Simulation summary

Q: What does r²SCAN give for CuFeCl₃Br (space group P1)?
A: The V/N is 26 Å3/atom.

Q: What does r²SCAN+SOC give for Cu₅Zn₄In intermetallic (space group P4/mmm) (+1.6% uniaxial strain along [110], other dimensions held)?
A: The electronic density of states near the Fermi level (within about 0.2 eV) is 0.224 states/eV per atom.

Task: estimate the GGA-PBEsol result for hafnium molybdenum vanadium nitride (HfMo₂VN₄) (space group Cm).
Answer: formation enthalpy -0.9 eV atom⁻¹

Q: What does revPBE0 give for InGaAl5P7 (space group R3m) (+2% biaxial strain in the (0001) plane, other dimensions held)?
A: The calculated energy band gap is 2.8 eV.

Task: estimate the HSE result for 15R-ZnS.
Answer: formation enthalpy -1.0 eV atom⁻¹
When ZnS (sphalerite, F-43m) is measured, the formation enthalpy is -202.9 kJ/mol (298 K).

Q: What does SCAN+rVV10 give for HfTiSe4 (space group C2/m) (remark: doubtful: the gap is so narrow that the bands may be crossed or inverted)?
A: The calculated Eg^dir is 0.071 eV.

Task: estimate the r²SCAN+rVV10 result for tantalum rhenium telluride (TaReTe₄) (space group Amm2).
Answer: reflectivity R(λ = 589 nm) 36.55 %, refractive index at 589 nm 3.670, optical constant k at λ = 589 nm 1.153, refractive index at 193 nm 1.561 and optical constant k at λ = 193 nm 2.152

Task: estimate the r²SCAN result for La₄As₂SSe₂ (space group C2/m) (+2% uniaxial strain along [010]).
Answer: unit-cell parameter a 16.27 Å, cell parameter along the b axis 4.486 Å, cell parameter along the c axis 7.462 Å, density ρ 5.619 g/cm3, mean NN distance 2.966 Å and shortest S–X distance (X in the first shell) 2.864 Å

Task: estimate the GGA-PBEsol result for Nb₆AlPb intermetallic (space group Pm3̄).
Answer: electronic density of states near the Fermi level (within about 0.2 eV) 1.390 states/eV per atom

Task: estimate the GGA-PBEsol result for NiAl₂ intermetallic (space group Fm3̄m).
Answer: formation enthalpy -0.4 eV atom⁻¹

Q: What does HSE give for Ba2MgF6 (space group I4/mmm) (+0.75% shear strain between [001] and [100])?
A: The calculated energy band gap is 9.1 eV.

Q: What does r²SCAN give for AlGaSSe₂ (space group P1)?
A: The electron effective mass m* is 0.46 m_0.